Simulation summary

Within GGA-PBE, a (100)-oriented Ta₃B₂ surface (P4/mbm, No. 127) (t_film = 12.4 Å) is found to have a surface energy of 3.34 J/m².
Within RPBE, the (111) surface of NiSi2 (Fm-3m) (9.3 Å film) (remark: doubtful: it includes the strain energy of another functional's geometry) is found to have a surface energy of 0.96 J/m².
a (010)-oriented InAl₂P₃ surface (Imm2, No. 44) (t_film = 12.0 Å) was studied in PET-OMAD-S (machine-learned potential), where its surface energy equals 1.00 J/m².
Within GGA-PBE, the (110) surface of Ba2YNbO6 (Fm-3m) (6.0 Å film) is found to have a surface energy of 1.12 J/m².
Within r2SCAN meta-GGA, a (110)-oriented B2 YIr surface (t_film = 4.8 Å) is found to have a surface energy of 1.40 J/m².
a (010)-oriented Hf₄ZnSn surface (C2/m, No. 12) (t_film = 7.3 Å) was studied in PET-OMat-S (machine-learned potential), where its surface energy equals 1.68 J/m².
Within MACE-MPA-0 (machine-learned potential), the (10-10) surface of ZrTa2C3 (P-3m1) (11.0 Å film) is found to have a surface energy of 3.36 J/m².
Within GGA-PBEsol, a (112̄0)-oriented Mg₂Zn₂S₃Se surface (P3m1, No. 156) (t_film = 5.9 Å) is found to have a surface energy of 0.54 J/m².
a (100)-oriented Ga₂BAsSb₂ surface (Imm2, No. 44) (t_film = 5.9 Å) was studied in PBE+D3(BJ) (remark: doubtful: it includes the strain energy of another functional's geometry), where its surface energy equals 0.70 J/m².
Within GGA-PBE, the (010) surface of TaPO (P21/c) (8.5 Å film) is found to have a surface energy of 1.15 J/m².
Within EAM (force field), a (112̄0)-oriented NiAl surface (R3̄m, No. 166) (t_film = 6.8 Å) is found to have a surface energy of 1.73 J/m².
Within GGA-PBE, a (100)-oriented Ti₂IrNiGe₂ surface (Pmn2₁, No. 31) (t_film = 5.8 Å) is found to have a surface energy of 1.97 J/m².
Within SevenNet-0 (machine-learned potential), a (0001)-oriented FeCo₂ surface (P3̄m1, No. 164) (t_film = 12.1 Å) is found to have a surface energy of 1.29 J/m².
Within SevenNet-l3i5 (machine-learned potential), a (001)-oriented B27 TiSi surface (t_film = 7.5 Å) is found to have a surface energy of 2.35 J/m².
The (11-20) surface of Co2Pd (P-3m1) (5.3 Å film) was studied in GGA-PBE, where its surface energy equals 1.81 J/m².
The (111) surface of K2S (Fm-3m) (12.5 Å film) was studied in DFT-LDA, where its surface energy equals 0.23 J/m².
Within DFT-LDA, a (111)-oriented Ru₂P surface (Fm3̄m, No. 225) (t_film = 12.7 Å) (remark: doubtful: it includes the strain energy of another functional's geometry) is found to have a surface energy of 2.24 J/m².
When Ni (Fm-3m) is measured, the mean surface energy is 1.86 J/m². a (0001)-oriented hexagonal close-packed Ni surface (t_film = 16.1 Å) was studied in CHGNet 0.3.0 (machine-learned potential), where its surface energy equals 1.71 J/m².
a (010)-oriented NiNbO₄ surface (P2/c, No. 13) (t_film = 10.9 Å) was studied in GGA-PBEsol, where its surface energy equals 1.33 J/m².
The (010) surface of TiCrO4 (Cmmm) (13.0 Å film) was studied in GGA-PBE, where its surface energy equals 0.38 J/m².
a (101̄0)-oriented hexagonal GaN surface (t_film = 5.5 Å) was studied in r2SCAN meta-GGA (remark: doubtful: it includes the strain energy of another functional's geometry), where its surface energy equals 1.92 J/m².
a (110)-oriented rock-salt TiN surface (Fm3̄m, No. 225) (t_film = 4.5 Å) was studied in GGA-PBE, where its surface energy equals 2.80 J/m².
Within GGA-PBE, the (100) surface of Zn5S4Te (I-4m2) (6.0 Å film) is found to have a surface energy of 0.37 J/m².
Within GGA-PBE, a (010)-oriented In₂AlPAs₂ surface (Cm, No. 8) (t_film = 6.3 Å) is found to have a surface energy of 0.61 J/m².